When Sc5Si3 on Si(001), with segregated Se is calculated with r2SCAN with HSE06 band edges (remark: this method failed its lab check), the Schottky barrier height for electrons is 0.21 eV and the Schottky barrier height for holes is 0.91 eV.

When I41/amd YSi2(103) on Cm ScAl3N4(010) [wurtzite (11-20)] is calculated with r2SCAN+rVV10 with HSE06 band edges (remark: this method failed a lab check: a barrier's change between two metals on one substrate), the Schottky barrier height for electrons is 1.78 eV and the Schottky barrier height for holes is 3.26 eV.

When I4/mmm In(001) on I-4 ZnIn2Se4(100) is calculated with r2SCAN+rVV10 with HSE06 band edges (remark: this method failed a lab check: a barrier's change between two metals on one substrate), the Schottky barrier height for electrons is 0.18 eV and the Schottky barrier height for holes is 1.64 eV.

We ran r2SCAN+rVV10 with HSE06 band edges on the Mo3B2(201)/silver aluminum sulfide (101) interface (remark: this method failed a lab check: a barrier's change between two metals on one substrate) and found that its Schottky barrier height for electrons is 1.38 eV and its Schottky barrier height for holes is 1.81 eV.

We ran r2SCAN+rVV10 with HSE06 band edges on the ruthenium(0001)/magnesium germanide (111) interface (remark: this method failed a lab check: a barrier's change between two metals on one substrate) and found that its Schottky barrier height for electrons is -0.08 eV and its Schottky barrier height for holes is 0.50 eV.

When PdSn3/aluminum nitride (0001) is calculated with r2SCAN with HSE06 band edges (remark: this method failed its lab check), the Schottky barrier height for electrons is 2.29 eV and the Schottky barrier height for holes is 3.32 eV.

When Fd-3m LaPt2(110) on Fd-3m MgAl2O4(110) is calculated with r2SCAN+rVV10 with HSE06 band edges (remark: this method failed a lab check: a barrier's change between two metals on one substrate), the Schottky barrier height for electrons is 3.15 eV and the Schottky barrier height for holes is 4.12 eV.

When P63/mcm Zr5Ge3(10-10) on P-4m2 AlGaAs2(112) [zincblende (110)] is calculated with r2SCAN+rVV10 with HSE06 band edges (remark: this method failed a lab check: a barrier's change between two metals on one substrate), the Schottky barrier height for electrons is 0.81 eV and the Schottky barrier height for holes is 0.94 eV.

We ran r2SCAN with HSE06 band edges on barium monogermanide/silicon(110) and found that its Schottky barrier height for electrons is 0.57 eV and its Schottky barrier height for holes is 0.55 eV.

We ran r2SCAN+rVV10 with HSE06 band edges on Pnma NiSi(001) on I41/amd HfSiO4(110) (remark: this method failed a lab check: a barrier's change between two metals on one substrate) and found that its Schottky barrier height for electrons is 2.04 eV and its Schottky barrier height for holes is 5.25 eV.

We ran r2SCAN with HSE06 band edges on tin triphosphide/SiGe(110) (remark: this method failed its lab check) and found that its Schottky barrier height for electrons is 0.55 eV and its Schottky barrier height for holes is 0.49 eV.

We ran r2SCAN+rVV10 with HSE06 band edges on the V3Sb(110)/cubic cadmium selenide (110) interface (remark: this method failed a lab check: a barrier's change between two metals on one substrate) and found that its Schottky barrier height for electrons is -0.24 eV and its Schottky barrier height for holes is 1.63 eV.

We ran r2SCAN+rVV10 with HSE06 band edges on 1L hafnium diselenide supported on AuIn2(111) (remark: this method failed a lab check: a barrier's change between two contacts, against spectra) and found that its Schottky barrier height for electrons is 0.218 eV and its Schottky barrier height for holes is 0.918 eV.

We ran r2SCAN+rVV10 with HSE06 band edges on the Ni3Ge(100)/tantalum oxynitride (100) interface (remark: this method failed a lab check: a barrier's change between two metals on one substrate) and found that its Schottky barrier height for electrons is 0.29 eV and its Schottky barrier height for holes is 2.79 eV.

When Cmcm SrSn(010) on Aea2 Si2CN4(100) is calculated with r2SCAN+rVV10 with HSE06 band edges (remark: this method failed a lab check: a barrier's change between two metals on one substrate), the Schottky barrier height for electrons is 0.83 eV and the Schottky barrier height for holes is 4.94 eV.

When Pm-3m NiAl(110) on F-43m TiCoSb(110) is calculated with r2SCAN+rVV10 with HSE06 band edges (remark: this method failed a lab check: a barrier's change between two metals on one substrate), the Schottky barrier height for electrons is 0.36 eV and the Schottky barrier height for holes is 1.04 eV.

We ran r2SCAN with HSE06 band edges on ReB2 on 6H-SiC(0001) (remark: this method failed its lab check) and found that its Schottky barrier height for electrons is -0.01 eV and its Schottky barrier height for holes is 2.92 eV.

We ran r2SCAN with HSE06 band edges on V3Rh on AlGaSb2(110) (remark: this method failed its lab check) and found that its Schottky barrier height for electrons is 0.34 eV and its Schottky barrier height for holes is 0.51 eV.

When magnesium(0001) on top of β-YF3-structured yttrium fluoride (001) is calculated with r2SCAN+rVV10 with HSE06 band edges, the Schottky barrier height for electrons is 2.68 eV.

When TiGa3/gallium nitride (000-1) is calculated with r2SCAN with HSE06 band edges (remark: this method failed its lab check), the Schottky barrier height for electrons is 0.57 eV and the Schottky barrier height for holes is 2.58 eV.

When the zirconium dihydride (101)/Ga7Te10(01-12) interface is calculated with r2SCAN+rVV10 with HSE06 band edges (remark: this method failed a lab check: a barrier's change between two metals on one substrate), the Schottky barrier height for electrons is 1.01 eV and the Schottky barrier height for holes is 0.48 eV.

We ran r2SCAN with HSE06 band edges on Ti on Ge(001) and found that its Schottky barrier height for electrons is 0.45 eV and its Schottky barrier height for holes is 0.21 eV. Experimentally, Ti on Ge has a Schottky barrier for electrons of 0.56 eV (n-type).

We ran r2SCAN+rVV10 with HSE06 band edges on Pm-3m SrMg(110) on P-31m SrSb2O6(10-11) (remark: this method failed a lab check: a barrier's change between two metals on one substrate) and found that its Schottky barrier height for electrons is 0.35 eV and its Schottky barrier height for holes is 4.50 eV.

We ran r2SCAN with HSE06 band edges on Rh2Si on AlGaSb2(110) (remark: this method failed a lab check: a barrier's change between two contacts on one III–V crystal; this method failed a lab check: a barrier's change between two nitrides or other such compounds on Si or Ge) and found that its Schottky barrier height for electrons is 0.47 eV and its Schottky barrier height for holes is 0.37 eV.

When ScRh/aluminum arsenide (001) is calculated with r2SCAN with HSE06 band edges (remark: this method failed its lab check), the Schottky barrier height for electrons is 0.91 eV and the Schottky barrier height for holes is 1.08 eV.

We ran r2SCAN with HSE06 band edges on ZrCu5/diamond(111) (remark: this method failed its lab check) and found that its Schottky barrier height for electrons is 4.13 eV and its Schottky barrier height for holes is 1.17 eV.

We ran r2SCAN+rVV10 with HSE06 band edges on the Cr5B3(112)/BaMg2P2(0001) interface (remark: this method failed a lab check: a barrier's change between two metals on one substrate) and found that its Schottky barrier height for electrons is 0.23 eV and its Schottky barrier height for holes is 1.53 eV.

When the ditantalum nitride (10-10)/copper(I) chloride (110) interface is calculated with r2SCAN+rVV10 with HSE06 band edges (remark: this method failed a lab check: a barrier's change between two metals on one substrate), the Schottky barrier height for electrons is 0.93 eV and the Schottky barrier height for holes is 1.43 eV.

When the Ba2Nb5O9(001)/RbTmS2(0001) interface is calculated with r2SCAN+rVV10 with HSE06 band edges (remark: this method failed a lab check: a barrier's change between two metals on one substrate; 4f levels left out), the Schottky barrier height for electrons is 2.95 eV and the Schottky barrier height for holes is 0.23 eV.

When Sc5Sn3/zinc oxide (0001) is calculated with r2SCAN with HSE06 band edges (remark: this method failed its lab check), the Schottky barrier height for electrons is 0.02 eV and the Schottky barrier height for holes is 2.47 eV.

We ran r2SCAN with HSE06 band edges on ScAg4/silicon(111) (remark: this method failed its lab check) and found that its Schottky barrier height for electrons is 0.19 eV and its Schottky barrier height for holes is 0.93 eV.

When yttrium/3C-SiC(001) is calculated with r2SCAN with HSE06 band edges (remark: this method failed its lab check), the Schottky barrier height for electrons is 0.50 eV and the Schottky barrier height for holes is 1.73 eV.